r2SCAN meta-GGA run on low-density amorphous structure of InGaZnO₄ at 5.53 grams per cubic centimetre, Zn atom (bonded to 5 O; 3.96 Å from the defect) at an O vacancy (charge +2; the missing O was bonded to 1 In, 2 Ga and 1 Zn; nearest metals Ga at 2.1 Å, Ga at 2.2 Å, In at 2.5 Å, Zn at 2.8 Å and Ga at 3.7 Å) (remark: not checked against measurements; a learned potential made the glass; without the cell's charged background, about 0.2 eV higher per unit of positive charge; with the core hole its sign may differ) finished: Zn 1s binding energy shift without final-state effects, relative to the Zn average in the defect-free film = 0.30 eV, change in the atom's initial-state Zn 1s binding energy on introducing the defect = 0.24 eV